compound, space group, system, functional, remark, result
Li2TaSbO6, R3, "+2.4% biaxial strain in the (11-20) plane, other dimensions held", RPBE, doubtful, harmonic average of the effective mass of holes over crystal directions 2.496 m_e
BaCd2PSb, #156, -, DFT (PBE), doubtful: it includes the strain energy of another functional's geometry, E_form -0.5 eV per atom
α-germanium monotelluride, #160, uniaxially strained by +2.4% along [0001], DFT (PBE), -, E_strained − E_unstrained 0.974 meV/atom; uniaxial tensile stress (negative in compression) 0.611 GPa
yttrium lutetium aluminum nitride YLu2AlN4, #160, -, SevenNet-l3i5 (machine-learned potential), -, elastic stiffness constant C44 105.3 GPa; Poisson's ratio from the Hill-averaged bulk and shear moduli 0.283; longitudinal wave velocity of the polycrystalline aggregate 5.889 km s⁻¹; polycrystalline transverse sound velocity 3.242 km s⁻¹; Debye characteristic temperature from elastic data 463.1 K
barium ruthenium tantalum oxide Ba2RuTaO6, #225, -, CHGNet 0.3.0 (machine-learned potential), -, V/N 14 A^3/atom
ordered Mg0.4Zn0.6O, #119, uniaxially strained by -1.5% along [001], DFT (PBEsol), doubtful: the differences between the cells may be largely numerical noise or rounding, effective mass of electrons 0.24 m_e
AlBGa2N4, #6, "biaxial ε∥ = -1%, (001) plane", GW (G₀W₀@PBE), -, theoretical smallest direct gap 3.721 eV
Ru-Co compound Ru7Co, #38, uniaxially strained by -1% along [001], GFN1-xTB (tight binding), -, V/N 13 A^3/atom
hafnium vanadium tin sulfide HfVSn2S8, #12, using the TiVSn2S8 cell parameters, r2SCAN meta-GGA, -, mean density of states in a window of roughly ±0.4 eV centred on EF 0.258 states/eV per atom; spin polarisation near the Fermi level 64.30 %; largest local spin magnetic moment μ_spin 1.089 μ_B
Ru2Cl3Br3, Pm, "+1% biaxial strain in the (001) plane, other dimensions held", DFT (PBE), doubtful, mean density of states in a window of roughly ±0.4 eV centred on EF 0.633 states/eV per atom
4H-SiC, P63mc, +0.75% biaxial strain in the (0001) plane, vdW-DF-C09, -, "E_strained − E_unstrained 2.190 meV/atom; average in-plane normal stress (+ tensile, − compressive) 4.326 GPa"
Cd2Pb4SSe4Te, #38, -, DFT (PBEsol), -, V/N 27 A^3/atom
Na4AgCl5, Immm, -1% uniaxial strain along [010], DFT (PBE), -, largest Na–ligand distance in the first coordination shell 2.858 Å; average transverse strain 0.248 %
ordered TlBr0.5I0.5, #123, -, DFT (PBE), -, V/N 36 A^3/atom
PbSiAs2, R3m, -, r2SCAN+D3(BJ), -, V/N 29 A^3/atom
rhodium tin arsenide Rh4SnAs, #166, -, DFT (PBE), -, mean density of states in a window of roughly ±0.2 eV centred on EF 0.569 states/eV per atom
ZrN, P63/mmc, "-1.5% biaxial strain in the (0001) plane, other dimensions held", DFT (PBE), doubtful, Fermi velocity averaged over the Fermi surface 4.715 10⁵ m/s
Hf4C3Si, P63/mmc, on the lattice of Ta4C3Si, r2SCAN+SOC, doubtful, mean density of states in a window of roughly ±0.4 eV centred on EF 0.157 states/eV per atom
yttrium lutetium oxide YLuO3, #194, uniaxially strained by -2.4% along [0001], PBE0@PBE, -, theoretical smallest direct gap 5.759 eV
HfSSe, -, "two-dimensional structure, under an in-plane biaxial strain of +1.5%", PET-MAD-S 1.6 (machine-learned potential), -, minimum optical phonon frequency ω_min at the Γ point (imaginary modes negative) 114.5 cm^-1
LaRhGe3, I4mm, -2.4% biaxial strain in the (110) plane, DFT (PBEsol), -, "mean density of states in a window of roughly ±0.2 eV centred on EF 0.349 states/eV per atom; E_strained − E_unstrained 13.55 meV/atom; average in-plane normal stress (+ tensile, − compressive) -4.678 GPa"
Sb2WO6, Aea2, -3% biaxial strain in the (001) plane, DFT-LDA, -, "average in-plane normal stress (+ tensile, − compressive) -7.212 GPa"
CMnOSi, #8, -, revTPSS, -, harmonic average of the effective mass of holes over crystal directions 1.136 m_e; largest local spin magnetic moment μ_spin 4.151 μ_B
calcium zinc phosphide CaZn2P2, #164, "under biaxial strain of +2% in the (0001) plane, other dimensions fixed", DFT (PBEsol), -, minimum optical phonon frequency ω_min at the Γ point (imaginary modes negative) 84.86 cm^-1
ordered Na0.5Li0.5Se, #194, -, DFT (PBEsol), -, harmonic average of the effective mass of holes over crystal directions 0.657 m_e
ordered Mg0.75Zn0.25O, #187, -, DFT (PBEsol), -, lattice parameter a 3.485 Å; c lattice constant 8.460 Å; crystallographic density Dx 3.776 g/cm³; mean nearest-neighbour (NN) spacing 2.012 Å
F9Mn2O3V2, #1, -, PBE+U, -, largest local spin magnetic moment μ_spin 3.980 μ_B
Ti-Pd compound Ti3Pd5, #123, -, DFT (PBEsol), -, E_form -0.6 eV per atom
ordered Zr0.5Ti0.5O2, #65, uniaxially strained by +0.75% along [010], rigid-ion Morse (force field), -, E_strained − E_unstrained 1.033 meV/atom; uniaxial tensile stress (negative in compression) 3.787 GPa
Ga2Al2AsSb3, P-4m2, -, DFT (PBE), without LO-TO splitting, maximum zone-center phonon frequency (no LO-TO splitting) 335 cm^-1
Co4F3Li3O4, #139, -, DFT (PBE), -, lattice parameter a 2.961 Å; c lattice constant 29.36 Å; crystallographic density Dx 4.872 g/cm³; mean nearest-neighbour (NN) spacing 2.035 Å; smallest first-neighbour distance of cobalt 2.069 Å; largest Co–ligand distance in the first coordination shell 2.288 Å
tantalum vanadium oxide Ta3VO10, #6, "biaxial ε∥ = -1.5%, (100) plane", DFT (PBEsol), -, largest Ta–ligand distance in the first coordination shell 2.195 Å; out-of-plane strain normal to (100) 1.112 %